First-principles data

Compound	Space group	Functional	Remark	Bulk elastic modulus [GPa]
Cs$_2$PdH$_2$	I4/mmm	r²SCAN	-	14
ScCuSnS$_3$	Cmc2$_1$	GGA-PBEsol	-	39
Ir$_4$RhAl$_5$	P4/mmm	GGA-PBEsol	-	241
V$_2$ZnN	P6$_3$/mmc	PET-MAD-S 1.6 (machine-learned potential)	-	148
Pt$_4$Au$_3$	R$\bar{3}$m	EAM (force field)	-	197
Sc4Rh8Zn2CdGa	I4/mmm	PET-MAD-S 1.6 (machine-learned potential)	-	156
CeHg3	P63/mmc	MACE-MPA-0 (machine-learned potential)	-	44
PbCd7S8	Amm2	GGA-PBEsol	-	57
ordered KRhSe$_{0.5}$S$_{1.5}$	Cm	PET-OMat-S (machine-learned potential)	-	59
Hf2ZrO	Pnna	SevenNet-l3i5 (machine-learned potential)	-	126
La$_2$FeAlC	P4/mmm	HSE06	doubtful	71
Ti$_6$Co$_7$	R$\bar{3}$m	GGA-PBEsol	-	194